Calculated properties

| Crystal | Symmetry | System | Functional | Remark | Result |
|---|---|---|---|---|---|
| ScY₂LaP₄ | P2/m | neutral vacancy on the Sc sublattice, supercell of 32 atoms | r2SCAN+SOC | - | density of states within about 0.4 eV of the Fermi level 0.348 states/eV per atom |
| Ga₅IrZr₃ | P31m | - | BEEF-vdW | - | density of states within about 0.4 eV of the Fermi level 0.445 states/eV per atom |
| CuAgYLa | F4̄3m | - | DFT (r2SCAN) | - | density of states within about 0.4 eV of the Fermi level 0.800 states/eV per atom |
| Mo₅Nb₇ | Cmmm | W-for-Mo substitution (next to 4 Mo and 4 Nb), 1 of 10 replaced | DFT (PBEsol) | - | density of states within about 0.4 eV of the Fermi level 0.817 states/eV per atom |
| TiO | P-62m | La substituting for Ti (6-fold site), 1 in 18 | DFT (r2SCAN) | - | density of states within about 0.4 eV of the Fermi level 0.148 states/eV per atom |
| Al₈Mo₂W | C2/m | - | r2SCAN+SOC | - | density of states within about 0.4 eV of the Fermi level 0.168 states/eV per atom |
| Al | I4/mmm | Pb substituting for Al, 1 in 36 | DFT (PBEsol) | - | density of states within about 0.4 eV of the Fermi level 0.427 states/eV per atom |
| NbMo4Pt2Cu | P-4m2 | neutral Nb vacancy, 32-atom cell | DFT (r2SCAN) | - | density of states within about 0.4 eV of the Fermi level 0.841 states/eV per atom |
| AgMgF₄ | P2₁/c | neutral H interstitial, supercell of 24 atoms | mTASK | - | density of states within about 0.4 eV of the Fermi level 0.264 states/eV per atom |
| BiAu₃Mg₄ | R3̄m | - | r2SCAN+SOC | - | density of states within about 0.4 eV of the Fermi level 0.289 states/eV per atom |
| Au₅SiSb | P4/mmm | neutral N interstitial, supercell of 28 atoms | DFT (PBEsol) | - | density of states within about 0.4 eV of the Fermi level 0.298 states/eV per atom |
| Rh₃Mg₂Si | Cmmm | neutral Si-on-Mg antisite (next to 2 Mg, 8 Rh and 4 Si), supercell of 36 atoms | DFT (r2SCAN) | - | density of states within about 0.4 eV of the Fermi level 0.198 states/eV per atom |
| ScSe | P6₃/mmc | - | HISS | - | density of states within about 0.4 eV of the Fermi level 0.365 states/eV per atom |
| In₃S₄ | Fd3̄m | - | DFT (PBEsol) | - | density of states within about 0.4 eV of the Fermi level 0.327 states/eV per atom; shear modulus (Hill average) 9.24 GPa; Young's modulus (Hill average) 26.42 GPa; elastic constant C11 67.83 GPa; elastic constant C12 58.94 GPa; elastic constant C44 15.02 GPa |
| AuVZr₂N | P4/mmm | - | DFT-LDA | - | density of states within about 0.4 eV of the Fermi level 0.783 states/eV per atom |
| AgPdO₃ | Cmmm | - | DFT-LDA | - | density of states within about 0.4 eV of the Fermi level 0.415 states/eV per atom |
| ScNbPd6 | P4/mmm | Ni substituting for Pd (next to 4 Nb and 8 Pd), 1 in 24 | hybrid DFT (HSE06) | - | density of states within about 0.4 eV of the Fermi level 0.314 states/eV per atom |
| Ti₃LiO₆ | R3 | neutral Li-on-Ti antisite (site 3 of 3), supercell of 40 atoms | AM05 | - | density of states within about 0.4 eV of the Fermi level 0.356 states/eV per atom; spin polarisation near the Fermi level 10.24 %; net spin moment of the cell 0.757 μB; largest spin moment on one atom 0.112 μB |
| Ti2CN | P-1 | - | HISS | - | density of states within about 0.4 eV of the Fermi level 0.240 states/eV per atom |
| Sc₂C | R3̄m | neutral native Sc interstitial, supercell of 36 atoms | BEEF-vdW | - | density of states within about 0.4 eV of the Fermi level 0.732 states/eV per atom |
| Bi₂Pd₄Ca₃ | C2/m | neutral vacancy on the Pd sublattice (9-fold site), supercell of 36 atoms | r2SCAN+SOC | - | density of states within about 0.4 eV of the Fermi level 0.325 states/eV per atom |
| CaMg8 | I4/mmm | Zn substituting for Mg (next to 1 Ca and 11 Mg), 1 in 24 | r2SCAN+D3(BJ) | - | density of states within about 0.4 eV of the Fermi level 0.435 states/eV per atom |
| Ga₆NiCa | P4/mmm | Cd-for-Ga substitution (5-fold site), 1 of 24 replaced | DFT (PBEsol) | doubtful: the average over energy may be far from the value at the Fermi level itself, and can even change the other way | density of states within about 0.4 eV of the Fermi level 0.285 states/eV per atom |
| Y8P4TeSe3 | Imm2 | - | DFT (r2SCAN) | - | density of states within about 0.4 eV of the Fermi level 0.365 states/eV per atom; energy of mixing from Y2PTe and Y2PSe in the P63/mmc structure 7.296 meV/atom |